{"formula": "MgCdHg4Te6", "sg": "P3m1", "case": "ε_biax = +1% in the (0001) plane", "xc": "DFT-PBEsol", "lowest q = 0 optical phonon frequency ν_opt (minus sign if imaginary) [1/cm]": 14.85}
{"formula": "Ca2Pt3Sb", "sg": "R-3m", "xc": "r²SCAN+D3(BJ)", "E_f [eV per atom]": -0.99}
{"formula": "HfTi3C2N2", "sg": "P4/mmm", "xc": "SevenNet-0 (machine-learned potential)", "lowest q = 0 optical phonon frequency ν_opt (minus sign if imaginary) [1/cm]": 138.1}
{"formula": "Ti2NbMo3", "sg": "Pm", "xc": "SOGGA", "cell volume per atom [Å³/atom]": 15.6}